Calculated properties

We ran r²SCAN-D4//ωB97X-D3(BJ) on the gas-phase dissociative ionization e⁻ + CH2I2 → CHI2⁺ + H + 2 e⁻ and found that its 0 K thermochemical limit for the reaction is 11.66 eV.